Computed values

crystal & symmetry & case & theory & remark & result \\
\hline
the gas-phase ion-pair formation e⁻ + SF3Cl → SF3⁺ + Cl⁻ + e⁻ & - & - & PBE0-D3(BJ)//ωB97X-D3(BJ) & not checked against measurements & thermochemical threshold at 0 K 7.27 eV \\
α-Al2O3 & R-3c & Hf on Al's site next to a vacancy of Al, in the lowest form on its migration path & r2SCAN & not checked against measurements & lowest of the three principal elastic dipole components, charge -2, Fermi level pinned to the VBM (positive = lattice dilation) 15.9 eV; intermediate principal value of the elastic dipole tensor (positive = expansive) for charge state -2, Fermi level at the VBM 19.7 eV; most positive principal value of the elastic dipole tensor for charge state -2, Fermi level pinned at the VBM (positive for an expansive defect) 30.3 eV \\
bare Cu2O(111) & - & ligand transfer O* + SOCl2 → O-SOCl* + Cl*, which hands Cl to a top Cu atom (originally bonded to 1 O), 1.24 nm² cell & r2SCAN+rVV10 & the saddle covers only a later part of the step; the saddle may be that of another motion & TS Bader partial charge on the reacting Cu atom 0.52 e; TS Bader partial charge on the reacting O atom -1.00 e; TS Bader partial charge on the reacting S atom 1.57 e; TS Bader partial charge on the reacting Cl atom -0.60 e \\
In-Ga-Zn oxide (amorphous, 1:4:1 metal atomic ratio) & - & metal atom (of those within 4 Å) whose 1s level changes most at an O vacancy (charge +2) & LAK ΔSCF on r2SCAN geometries & not checked against measurements; a learned potential made the glass; without the cell's charged background, about 0.2 eV higher per unit of positive charge; some sites include a lasting rearrangement of the glass & Ga 2p core-level shift (CLS) averaged over 6 Ga sites and referenced to the mean Ga binding energy in the defect-free film 0.58 eV; lowest shift in Ga 2p core-electron binding energy (ΔCEBE) among 6 gallium sites, measured from the gallium mean in the defect-free film 0.13 eV; Ga 2p binding energy minus its mean over Ga atoms in the defect-free film, highest of 6 sites where the atom in question is Ga 0.89 eV \\
copper dialuminide & I4/mcm, no. 140 & substitutional Co on the Cu site (CoCu) & PBEsol & not checked against measurements & ΔE$_{f}$ relative to the most stable Co site (Cu-rich limit set by E$_{f}$ = 0 for a native defect) 0.00 eV; ΔE$_{f}$ relative to the most stable Co site (Al-rich limit set by E$_{f}$ = 0 for a native defect) 0.00 eV; ΔE$_{f}$ relative to the most stable Co site (midpoint chemical potentials) 0.00 eV \\
amorphous InGaZnO4 of low density (5.53 g/cm³) & - & In atom (bonded to 5 O; 3.96 Å from the defect) at an O vacancy holding one H (charge +1; as H on metal; the missing O was bonded to 1 In and 2 Zn; nearest metals Zn at 1.5 Å, Zn at 1.6 Å, In at 2.5 Å, Ga at 2.9 Å and Zn at 3.4 Å) & r2SCAN & such values missed their lab check, which had only other elements; a learned potential made the glass & ¹¹⁵In NQCC (C_Q) 201 MHz; EFG asymmetry parameter η 0.32 \\
dissociative electron attachment to gas-phase PtBr$_{4}$ yielding PtBr$_{3}$⁻ + Br & - & - & ωB97M-V//ωB97X-D3(BJ) & not checked against measurements; a ground state's spin is unsure & thermochemical threshold at 0 K -2.95 eV \\
pristine GaP(110) & - & reaction AsH3(g) → AsH2* + H* (dissociative adsorption; AsH2 goes to the Ga atom and H to the P atom) at two bonded surface atoms (bare Ga and bare P), simulation cell of area 1.25 nm² & HSE06-D3(BJ)//r2SCAN+rVV10 & not checked against measurements & energy of adsorption of the unreacted species (exothermic taken as negative) -0.89 eV; E$_{rxn}$ of the product vs. separated reactants -1.18 eV \\
the gas-phase dissociation ZnMe2(OMe2) → ZnMe2 + Me2O & - & - & r2SCAN-D4//ωB97X-D3(BJ) & not checked against measurements & 0 K bond dissociation energy 0.25 eV \\
Bi_W substitutional defect in amorphous WN & - & site-averaged & PBEsol on r2SCAN geometries & not checked against measurements; a learned potential made the glass & E$_{sub}$ (vs. bulk Bi and bulk W) 3.45 eV \\
(1,5-cyclooctadiene)dimethylplatinum adsorbed on α-cristobalite SiO2(101) with 4.9 single silanols per nm² & - & coverage 0.61 per nm², intact & ωB97M-V//r2SCAN+rVV10 & the same calculation in r2SCAN+rVV10 missed its lab check & E$_{ad}$ (negative values indicate attraction to the surface) -0.97 eV \\
Ga_Al in NiAl(110) (Al/Ni-terminated, site depth 2.1 Å) & - & - & rev-vdW-DF2 & this method missed its lab check on pure metals & substitution energy E$_{sub}$ with GaH$_{3}$ gas minus 3/2 H$_{2}$ as the Ga reservoir and solid Al as the Al reservoir -0.92 eV; segregation energy relative to the equivalent site 4.2 Å below the surface (negative if this site is favored) -0.01 eV \\
dissociation of adsorbed CCCC to adsorbed CCC and C on the Ru/Si termination of CsCl-type RuSi(110) & - & - & optB88-vdW//rev-vdW-DF2 & the same calculation in rev-vdW-DF2 missed its lab check; the surface itself rearranges & activation energy from the adsorbed reactant 1.49 eV \\
HN(CH$_{3}$)$_{2}$* on Si-terminated PtSi(011) (setting with b < a < c) & - & - & optB88-vdW//rev-vdW-DF2 & the same calculation in rev-vdW-DF2 missed its lab check & adsorption energy, with more negative values meaning stronger binding -1.68 eV; formation energy E$_{f}$ with respect to gaseous CH$_{4}$, NH$_{3}$ and H$_{2}$ 0.20 eV \\
4H-silicon carbide & - & substitutional F on the C site (FC), 4H structure, charge state +3, at the carbon site coordinated by 4 silicon atoms at 1.88 to 1.90 Å & r2SCAN & such values missed their lab check; the frozen core may make Si's shifts 10 to 20% too large & initial-state Si 2p core-level binding energy shift relative to the pristine crystal for an atom 1.9 Å from the defect center 2.15 eV; average change in silicon 2p binding energy from its perfect-crystal value for 3 atoms 2.3 Å from the defect center (initial-state approximation) 2.08 eV \\
Ru(0001)-(2×2) with 0.25 ML of O in hcp sites & - & surface O atom (bonded to 3 Ru, and to Ru of the adsorbate; 0.1 Å above the adsorbate-free surface's top heavy atom) beside the adsorbed product of the step Ru(EtCp)2 → Ru(EtCp)* + EtCp*, adsorbed at an areal density of 0.99/nm² & r2SCAN+rVV10 & the product may have lower forms & minimum bond distance r$_{min}$(O–Ru) 1.99 Å; longest O–Ru bond 2.13 Å; O(surface)-Ru(adsorbate) bond distance 2.28 Å \\